{"compound": "non-crystalline In–Ga–Zn oxide with [In]:[Ga]:[Zn] = 1:3:6", "system": "nearest metal to an H on metal at an O vacancy holding one H (charge -1; with two electrons trapped on metals)", "method": "r2SCAN ΔSCF", "remark": "not checked against measurements; a learned potential made the glass; without the cell's charged background, about 0.2 eV higher per unit of positive charge; some sites may ionize in a larger cell; most sites are probably less stable than at charge +1", "Ga 2p core-level shift (CLS) averaged over 6 Ga sites and referenced to the mean Ga binding energy in the defect-free film [eV]": 0.17, "Ga 2p BE shift vs. the defect-free film's Ga mean (lowest of 6 Ga sites) [eV]": -0.26, "highest Ga 2p core-level shift among 6 Ga sites, relative to the mean Ga 2p binding energy of the defect-free film [eV]": 0.49}
{"compound": "cubic AsGa", "system": "H_i–Si_As center, charge 0, atom: Ga with 1 Si at 2.38 Å and 3 As at 2.46 Å, 2.4 Å from the defect", "method": "HSE06 ΔSCF on r2SCAN geometries", "remark": "such values missed their lab check, which had only other elements; one k-point can split like atoms by about 0.3 eV", "Ga 2p binding energy shift with respect to the pristine bulk [eV]": -0.30}
{"compound": "wurtzite GaN", "space_group": "P63mc", "system": "Ga on N's site, charge -2, atom: Ga with 4 Ga at 2.18 Å, part of the defect", "method": "PBEsol ΔSCF on r2SCAN geometries", "remark": "such values missed their lab check, which had only other elements", "Ga 2p binding energy shift with respect to the pristine bulk [eV]": -3.14}
{"compound": "glassy Ga2O3", "system": "Ga atom (neighbours O at 1.81, 1.85, 1.88 and 1.89 Å; nearest metal Ga at 3.00 Å; 2.45 Å from the defect) at an O vacancy (charge +2; the missing O was bonded to 2 Ga; nearest metals Ga at 2.4 Å, Ga at 2.7 Å, Ga at 3.0 Å, Ga at 3.3 Å and Ga at 3.5 Å)", "method": "r2SCAN ΔSCF", "remark": "not checked against measurements; a learned potential made the glass; without the cell's charged background, about 0.2 eV higher per unit of positive charge", "Ga 2p binding energy relative to the average for gallium in the defect-free film [eV]": 0.78}
{"compound": "glassy InGaZnO4", "system": "Ga atom (neighbours O at 1.86, 1.88, 1.95, 2.01 and 2.02 Å; nearest metal Zn at 2.79 Å; 2.38 Å from the defect) at an O vacancy (charge +2; the missing O was bonded to 1 In, 2 Ga and 1 Zn; nearest metals In at 2.3 Å, Zn at 2.3 Å, Ga at 2.4 Å, Ga at 2.7 Å and Ga at 2.9 Å)", "method": "LAK ΔSCF on r2SCAN geometries", "remark": "not checked against measurements; a learned potential made the glass; includes a lasting rearrangement of the glass; without the cell's charged background, about 0.2 eV higher per unit of positive charge", "Ga 2p binding energy relative to the average for gallium in the defect-free film [eV]": -0.10}
{"compound": "amorphous indium-gallium oxide (1:1 In:Ga)", "system": "Ga atom (neighbours O at 1.86, 1.93, 1.93, 1.94 and 2.01 Å; nearest metal In at 2.98 Å), defect-free, quenched sample 2", "method": "r2SCAN ΔSCF", "remark": "not checked against measurements; a learned potential made the glass", "Ga 2p binding energy relative to the average for gallium in the defect-free film [eV]": -0.33}
{"compound": "amorphous gallium-zinc oxide (2:1 Ga:Zn)", "system": "Ga atom (neighbours O at 1.82, 1.86 and 1.86 Å; H at 1.68 Å; nearest metal Zn at 2.91 Å; 1.68 Å from the defect) at an O vacancy holding one H (charge -1; as H on metal; the missing O was bonded to 3 Ga; nearest metals Ga at 1.9 Å, Ga at 1.9 Å, Ga at 2.3 Å, Zn at 3.2 Å and Ga at 3.3 Å)", "method": "LAK ΔSCF on r2SCAN geometries", "remark": "not checked against measurements; a learned potential made the glass; metals trap two of the electrons, and in HSE06 such forms are almost never as stable as charge +1; without the cell's charged background, about 0.2 eV higher per unit of positive charge", "Ga 2p binding energy relative to the average for gallium in the defect-free film [eV]": -0.11}
{"compound": "amorphous indium-gallium oxide (1:5 In:Ga)", "system": "Ga atom (neighbours O at 1.79, 1.88 and 2.00 Å; H at 1.53 Å; nearest metal Ga at 3.01 Å; 1.53 Å from the defect) at an O vacancy holding one H (charge +1; as H on metal; the missing O was bonded to 3 Ga; nearest metals Ga at 2.0 Å, Ga at 2.2 Å, Ga at 2.7 Å, Ga at 3.0 Å and Ga at 3.3 Å)", "method": "LAK ΔSCF on r2SCAN geometries", "remark": "not checked against measurements; a learned potential made the glass; includes a lasting rearrangement of the glass; without the cell's charged background, about 0.2 eV higher per unit of positive charge", "Ga 2p binding energy relative to the average for gallium in the defect-free film [eV]": -0.34}
{"compound": "amorphous Ga-Zn oxide (Ga:Zn = 1:1)", "system": "Ga atom (neighbours O at 1.80, 1.82, 1.83 and 1.88 Å; nearest metal Ga at 2.90 Å; 2.25 Å from the defect) at interstitial H (charge +1; as a hydroxyl; nearest metals Ga at 2.2 Å, Zn at 2.4 Å, Zn at 2.5 Å, Zn at 2.6 Å and Ga at 2.7 Å)", "method": "HSE06 ΔSCF on r2SCAN geometries", "remark": "not checked against measurements; a learned potential made the glass; without the cell's charged background, about 0.2 eV higher per unit of positive charge", "Ga 2p binding energy relative to the average for gallium in the defect-free film [eV]": 0.77}
{"compound": "amorphous gallium-zinc oxide (5:1 Ga:Zn)", "system": "nearest metal to an H on metal at interstitial H (charge -1)", "method": "LAK ΔSCF on r2SCAN geometries", "remark": "not checked against measurements; a learned potential made the glass; without the cell's charged background, about 0.2 eV higher per unit of positive charge; some sites include a lasting rearrangement of the glass; most sites probably have a lower form", "Ga 2p core-level shift (CLS) averaged over 7 Ga sites and referenced to the mean Ga binding energy in the defect-free film [eV]": -0.22, "Ga 2p BE shift vs. the defect-free film's Ga mean (lowest of 7 Ga sites) [eV]": -0.66, "highest Ga 2p core-level shift among 7 Ga sites, relative to the mean Ga 2p binding energy of the defect-free film [eV]": 0.19, "average Ga 2p BE shift for the 3 sites with 3 O and 1 H nearest neighbors (vs. the Ga mean in the defect-free film) [eV]": -0.02, "average Ga 2p BE shift for the 3 sites with 4 O and 1 H nearest neighbors (vs. the Ga mean in the defect-free film) [eV]": -0.38}
{"compound": "amorphous In-Ga-Zn oxide (In:Ga:Zn = 2:1:1)", "system": "random atom, defect-free", "method": "r2SCAN ΔSCF", "remark": "not checked against measurements; a learned potential made the glass", "Ga 2p BE shift vs. the defect-free film's Ga mean (average of 14 sites) [eV]": -0.05, "ΔBE(Ga 2p) relative to the Ga mean in the defect-free film (min of 14 sites) [eV]": -0.34, "Ga 2p chemical shift with respect to the average Ga 2p binding energy in the defect-free film, highest of 14 sites [eV]": 0.42, "Ga 2p ΔBE spread (1σ over 14 sites) [eV]": 0.23, "site-averaged Ga 2p CLS in 4-fold oxygen coordination (8 sites, site BE minus mean Ga BE in the defect-free film) [eV]": -0.06, "site-averaged Ga 2p CLS in 5-fold oxygen coordination (5 sites, site BE minus mean Ga BE in the defect-free film) [eV]": -0.02}
{"compound": "amorphous In-Ga-Zn oxide (In:Ga:Zn = 1:3:2)", "system": "Ga atom (with a share of the trapped electrons; neighbours O at 1.89, 1.92 and 1.94 Å; nearest metal Zn at 2.38 Å; 3.25 Å from the defect) at interstitial H (charge -1; as a hydroxyl; nearest metals Zn at 2.4 Å, Zn at 2.5 Å, Ga at 2.5 Å, Zn at 2.8 Å and In at 3.1 Å)", "method": "LAK ΔSCF on r2SCAN geometries", "remark": "not checked against measurements; a learned potential made the glass; metals trap two of the electrons, and in HSE06 such forms are almost never as stable as charge +1; includes a lasting rearrangement of the glass; without the cell's charged background, about 0.2 eV higher per unit of positive charge", "Ga 2p binding energy relative to the average for gallium in the defect-free film [eV]": -0.85}